Calculated properties

When Sn2BaTl2Te4 (space group C2/m) ([010] axis strained uniaxially by +1.5%) is calculated with DFT (r2SCAN), the calculated minimum direct energy gap is 0.992 eV.
When NiPd2RuGe2 (space group P-4m2) ([001] axis strained uniaxially by +1%) is calculated with DFT (r2SCAN), the DOS within ~0.2 eV of EF is 0.739 states/eV per atom, the E(ε) − E(0) is 0.723 meV atom⁻¹ and the uniaxial stress (+ tensile, − compressive) is 1.454 GPa.
We ran DFT (LDA) on Pb3SnSe4 (space group R-3m) (-3% biaxial strain in the (0001) plane) and found that its volume is 25.9 Å³ per atom.
We ran SCAN on CuMoZrHf (space group P4mm) and found that its volume is 17.5 Å³ per atom.